{"compound": "quartz (silica)", "space_group": "P3₂21, no. 154", "system": "N_O–C_O pair, charge +1, atom: N with 1 C at 1.33 Å and 2 Si at 1.84 to 1.89 Å, part of the defect", "method": "r2SCAN", "ground-state q_Bader(N) [e]": -1.73}
{"compound": "gas-phase reaction Mo(CH2CHCH2)4 → Mo(CH2CHCH2)2 + CH2CHCH2CH2CHCH2", "method": "r2SCAN+rVV10//PBE0-D3(BJ)", "remark": "the same calculation in ωB97M-V missed its lab check on main-group barriers; the saddle lies below the separated products; the products need a change of spin", "enthalpy of activation at 298 K for a single step [kJ mol⁻¹]": 127.6}
{"compound": "gaseous fluorodimethylaluminium (AlMe2F)", "system": "Al atom (bonded to F and 2 C), isolated molecule", "method": "RPBE ΔSCF on r2SCAN+rVV10 geometries", "remark": "its lab check passed, but lacked some of these elements", "aluminum 2p3/2 core-electron binding energy shift (ΔCEBE) from Al bonded to 3 Cl in gaseous AlCl₃ [eV]": -2.02}
{"compound": "V_Si near the SiO₂/Si(111) interface", "system": "0.9 Å into the Si from interface 1, at a site bonded to 1 O + 3 Si, Fermi level at the VBM of Si, against Si", "method": "r2SCAN", "remark": "one site in one model; includes a wider rearrangement of the stack; the carrier is trapped on other atoms nearby; a lower state of another sort isn't counted; not checked against measurements", "formation energy for a defect charge of -2 [eV]": 5.13}
{"compound": "gaseous BMe3(NCMe)", "system": "name: (acetonitrile)trimethylboron", "method": "binary-encounter-Bethe (BEB) theory on Hartree-Fock orbitals with an ωB97M-V threshold", "remark": "not checked against measurements", "peak electron-impact TICS [Å²]": 17.9, "energy of the electron-impact ionisation cross-section maximum [eV]": 72}
{"compound": "adsorbed Hf(NH₃)I₃ on Hf/N-terminated HfN(100)", "method": "rev-vdW-DF2", "remark": "the program warned about an electronic state", "minimum adsorbate–surface Hf–N distance [Å]": 2.18, "nearest-neighbour distance from adsorbate Hf to surface Hf [Å]": 3.06, "minimum adsorbate–surface I–Hf distance [Å]": 2.96, "longest Hf-I bond length in the adsorbate [Å]": 2.98, "r(Hf–N) within the adsorbate [Å]": 2.37, "longest N-H bond length in the adsorbate [Å]": 1.03}
{"compound": "antipolar orthorhombic (Pbca) Hf0.5Zr0.5O2 with Al on 12.5% of the cation sites and F on 6.25% of the anion sites", "system": "stress-free, one quasi-random Hf14Zr14Al4O60F4 cell", "method": "r2SCAN+rVV10", "remark": "not checked against measurements", "smallest pseudocubic lattice constant [Å]": 4.997, "median of the three pseudocubic lattice parameters [Å]": 5.049, "long-axis lattice parameter of the pseudocubic cell [Å]": 5.205}
{"compound": "rhodium aluminide (RhAl)", "space_group": "Pm3̄m, no. 221", "system": "random vacancies on the Rh sublattice, 6.1 per 100 lattice sites, or 12% of the Rh sites, atoms at rest, averaged over directions", "method": "LDA + Kubo-Greenwood on PBEsol geometries", "remark": "not checked against measurements", "residual resistivity ρ0 [uOhm cm]": 71.0, "ratio of residual resistivity ρ0 to defect content [μΩ cm per % of sites]": 12}
{"compound": "(001)-oriented anatase TiO₂ after surface hydroxylation (4.7 × 10¹⁴ terminal OH groups/cm²)", "system": "surface Ti atom (bonded to 6 O; 1.5 Å below the adsorbate-free surface's top heavy atom) beside reacted MoF6 (split into F5MoO (with O from the slab, on Ti) and F (on Ti)), coverage 0.78 per nm²", "method": "r2SCAN on r2SCAN+rVV10 geometries", "remark": "the real surface's full reconstruction is left out; other products may be lower", "ground-state partial charge on Ti from Bader analysis [e]": 2.34, "net Bader charge of the core-ionized titanium atom, core-hole charge included [e]": 2.14}
{"compound": "clean m-HfO₂(1̄11) surface with an adsorbed Al_5 cluster", "system": "lowest form found, unreacted with the surface", "method": "rev-vdW-DF2", "remark": "the same calculation in r2SCAN+rVV10 missed its lab check", "formation energy per atom with respect to bulk metal [eV]": 0.71, "mean adsorption energy per atom relative to free atoms (positive = exothermic) [eV]": 2.64, "E_frag (3 + 2 atoms, fragments adsorbed) [eV]": 1.41}
{"compound": "amorphous Al2O3 with 7.2 F per nm²", "system": "reaction Al(acac)* + 2 F* → Al vacancy + AlF2(acac)(g) at a top Al atom (originally bonded to 2 O and 2 F), 1.11 nm² cell", "method": "rev-vdW-DF2//r2SCAN+rVV10", "remark": "not checked against measurements; one patch of a glass that a learned potential made; the surface is metastable, as it has a lower form", "desorption energy (E_des) of the etch product [eV]": 2.32}
{"compound": "antipolar o-Hf₀.₅Zr₀.₅O₂ (Pbca) containing 6.25% Gd and 6.25% Ga on a cation basis plus compensating V_O on 3.12% of the O sublattice", "system": "stress-free, one quasi-random Hf14Zr14Gd2Ga2O62 cell", "method": "r2SCAN+rVV10", "Bader charge of Gd (average) [e]": 2.21, "Bader charge of Hf (average) [e]": 2.72, "Bader charge of Zr (average) [e]": 2.68, "Bader charge of Ga (average) [e]": 2.00, "Bader charge of O (average) [e]": -1.35}
{"compound": "isolated AlN(100) slab of 8 cation planes built from the B1 (Fm-3m) phase", "system": "bare", "method": "one-shot HSE06 on r2SCAN+rVV10 orbitals and geometries", "remark": "this method missed its lab check; the k-mesh can miss a band edge", "ionisation potential from the bulk valence band maximum averaged over the two faces [eV]": 5.39}
{"compound": "SiHCl₃ on the Ru/Si-terminated CsCl-type RuSi(110) surface", "method": "rev-vdW-DF2", "remark": "this method missed its lab check; some starts fell apart, so it may be short-lived", "binding energy to the surface (negative if bound) [eV]": -0.39, "ΔEf (vs. HCl(g), SiH₄(g), H₂(g)) [eV]": -2.81}
{"compound": "h-boron nitride", "space_group": "P6₃/mmc, no. 194", "system": "V_B–O_N pair, at the measured lattice, charge -2, atom: N with 3 B at 1.43 to 1.65 Å, 1.8 Å from the defect", "method": "PBEsol ΔSCF on r2SCAN geometries", "remark": "such values missed their lab check", "N 1s core-level binding energy shift from the defect-free crystal [eV]": -3.02}
{"compound": "PdSi", "space_group": "Pnma", "system": "Pd vacancy", "method": "PBEsol + dilute-defect thermodynamics", "remark": "not checked against measurements", "effective defect formation energy in the stoichiometric compound at low temperature [eV]": 0.95}
{"compound": "clean copper (111) surface", "system": "reaction [C4H9S]* + HfCp(NMe2)3 → NMe2* + [C4H9S]Hf(C5H5)(NMe2)2* (HfCp(NMe2)3 = (cyclopentadienyl)tris(dimethylamido)hafnium) at a full inhibitor layer of diethyl sulfide (bound by Et2S → C4H9S* + ½ H2; 2.7 per nm²), less one molecule per cell,, 1.48 nm² cell", "method": "r2SCAN+rVV10", "remark": "not checked against measurements", "adsorbed-product state energy with respect to the isolated reactants [eV]": 0.29}
{"compound": "surface reaction Zn(C₂H₅)(ads) + RhCl₃(ads) → Zn(C₂H₅)Cl(ads) + RhCl₂(ads) on Rh(111)", "method": "r2SCAN+rVV10//rev-vdW-DF2", "remark": "the same calculation in rev-vdW-DF2 missed its lab check; only an estimate, as no saddle converged; the slab's lower magnetic state isn't used; a reactant or product has no intact minimum", "Ea relative to separately adsorbed reactants [eV]": 0.00}
{"compound": "InGaZnO4", "space_group": "P2/m", "system": "Si on Ga's site next to a vacancy of Zn, Ga and Zn ordered in rows, charge 0, spin 1/2, about C1 symmetry, nucleus: Zn with 4 O at 1.97 to 1.99 Å, 1.99 Å from the atom with the most spin", "method": "HSE06", "remark": "this charge is never the stable one", "⁶⁷Zn electric quadrupole coupling e²qQ/h [MHz]": 10.6, "quadrupole asymmetry parameter": 0.31, "Voronoi atomic spin population ρ [electrons]": 0.001, "s-projected spin magnetization within the atom's PAW sphere [electrons]": -0.004, "spin-up minus spin-down p occupation in the atom's PAW sphere [electrons]": -0.006, "atomic d spin population ρd (PAW sphere) [electrons]": 0.009}
{"compound": "amorphous indium zinc oxide with an atomic In:Zn ratio of 1:1", "system": "O atom (bonded to 4 In; 3.94 Å from the defect) at interstitial H (charge -1; as H on metal; nearest metals In at 1.8 Å, In at 2.0 Å, In at 2.9 Å, In at 2.9 Å and In at 3.0 Å)", "method": "r2SCAN", "remark": "such values missed their lab check; a learned potential made the glass; usually not the lowest form at this charge", "oxygen-17 quadrupolar coupling C_Q [MHz]": -1.67, "η (EFG)": 0.65}
{"compound": "anion dissociation (ClO₃F⁻ → ClO₃⁻ + F, gas phase)", "method": "ωB97M-V//ωB97X-D3(BJ)", "remark": "not checked against measurements", "energy of dissociation at 0 K [eV]": 1.29}
{"compound": "the reaction Ir(EtCp)(cod)* → Ir(cyclo[C(CHCH3)CHCHCHCH])(cod)* + H* on Si-terminated IrSi(011) (axes b < a < c)", "system": "cod: 1,5-cyclooctadiene", "method": "optB88-vdW//rev-vdW-DF2", "remark": "the same calculation in rev-vdW-DF2 missed its lab check; the barrier may be too low, as DFT didn't follow the whole path; the barrier may be far too high, as the path may not begin at the reactant's lowest pose", "forward activation barrier from the adsorbed reactant [eV]": 1.07, "apparent activation energy relative to the gas-phase reactant [eV]": -0.43}
{"compound": "Si(100)-(2×1), with one H on each dimer atom", "system": "ethanol adsorbed, 1.18 nm² cell", "method": "optB88-vdW//r2SCAN+rVV10", "remark": "not checked against measurements", "molecular adsorption energy (negative if bound) [eV]": -0.39}
{"compound": "transformation of surface-bound Ti(NH)I into surface-bound Ti(HI)N on the nitrogen/titanium-terminated (100) face of TiN", "method": "optB88-vdW//rev-vdW-DF2", "remark": "this method puts whole depositions too far uphill", "ΔE_rxn (species adsorbed separately) [eV]": 2.72}
{"compound": "an extra Cu atom in amorphous Y2Si2O7", "system": "charge 0, mean over cells", "method": "PBEsol on r2SCAN geometries", "remark": "not checked against measurements; a learned potential made the glass; charge or spin leaves the guest in some cells; a saddle is unconfirmed", "migration barrier over 10 Å from the lowest-energy site [eV]": 1.28}
{"compound": "beta-Ga2O3", "space_group": "C2/m", "system": "Hg on Ga's site, in its lowest form at each charge", "method": "r2SCAN", "remark": "the supercell may bias an open shell's anisotropy; not checked against measurements", "linear strain dependence of the formation energy under in-plane biaxial tension on (001), defect charge +1, Fermi level pinned at the valence band edge [meV/%]": -151, "dE_f/dε (uniaxial stress ∥ [100], tensile ε > 0, q = +1, EF = E_VBM) [meV/%]": -14}
{"compound": "SiI₃CH₂CHCH₂ on Ni-terminated δ-Ni₂Si(100), indexed with b < a < c", "method": "detailed balance with unit sticking on rev-vdW-DF2", "remark": "this method missed its lab check on binding energies; some starts fell apart, so it may be short-lived", "log10(k_des/s⁻¹) at 200 °C": -5.7, "log10(k_des/s⁻¹) at 300 °C": -1.3, "log10(k_des/s⁻¹) at 400 °C": 1.8}
{"compound": "conversion of adsorbed MoHO₂Br and adsorbed hydrogen into adsorbed MoO₂Br and adsorbed H₂ on Mo(110)", "method": "r2SCAN+rVV10//rev-vdW-DF2", "remark": "this method puts whole depositions too far uphill", "ΔE_rxn (species adsorbed separately) [eV]": 0.95}
{"compound": "reaction Ru(acac)* + O* → Ru(CH3C(O)CHC(CH2)O)* + OH* on Ru(0001)", "system": "acac: acetylacetonate", "method": "RPBE//rev-vdW-DF2", "remark": "this method puts whole depositions too far uphill", "ΔE_rxn (species adsorbed separately) [eV]": 0.78}
{"compound": "elementary step CH₃CHCHC* + * → CH₂CHCHC* + H* on NbSi₂(101̄2) with Si termination", "method": "harmonic transition-state theory on rev-vdW-DF2", "remark": "this method missed its lab check on barriers", "log10 k_fwd (s⁻¹) at 200 °C": 0.6, "log10 k_fwd (s⁻¹) at 300 °C": 2.9, "log10 k_fwd (s⁻¹) at 400 °C": 4.4, "log10 of the backward rate constant in site⁻¹ s⁻¹ at 300 °C and unit coverages": 3.7}
{"compound": "substitutional Cu on the Ru site in amorphous Ru₅₀Zr₅₀", "system": "mean over sites", "method": "RPBE on r2SCAN geometries", "remark": "not checked against measurements; a learned potential made the glass", "substitution energy relative to bulk Cu and bulk Ru [eV]": 0.24}
{"compound": "N in place of O at the 180° domain wall on (100) in polar orthorhombic (Pca21) Hf0.5Zr0.5O2", "system": "with the tetragonal pattern reversed and the polar layers in register, cations ordered in planes that alternate along c, charge -1, defect at (0.25, 0.75, 0.25) of the non-polar parent's cell, 3-fold O site, one defect per 51 Å² of wall", "method": "r2SCAN on r2SCAN+rVV10 geometries", "remark": "not checked against measurements; the wall doesn't stay at some places; uncorrected for its images' field, which can attract the wall", "defect binding energy at the domain wall, where positive values favour binding [eV]": 0.028}